1. reduced-density amorphous InGaZnO₄ (ρ = 4.75 g cm⁻³), 11 O atoms (those within 4 Å of the defect) at an O vacancy (charge +2; the missing O was bonded to 1 In and 3 Zn; nearest metals In at 2.0 Å, Zn at 2.0 Å, Zn at 2.3 Å, Zn at 3.1 Å and Zn at 3.2 Å): r²SCAN (remark: not checked against measurements; a learned potential made the glass; without the cell's charged background, about 0.2 eV higher per unit of positive charge) average O 1s XPS binding-energy shift (initial-state approximation, referenced to the same atoms without the defect) 0.11 eV